Simulation summary

Within PET-OMAD-S+D3(BJ) (machine-learned potential), InGaAl2N4 in R-3m (-3% uniaxial strain along [0001], other dimensions held) is found to have a ΔE vs. the undeformed cell of 16.13 meV/atom and an axial stress under uniaxial loading (tensile positive) of -18.09 GPa.
Within GFN1-xTB (tight binding), In2AlP2As in P3m1 (-3% biaxial strain in the (0001) plane) is found to have a ΔE vs. the undeformed cell of 17.34 meV/atom and an avg. in-plane stress (+ = tension) of -3.850 GPa.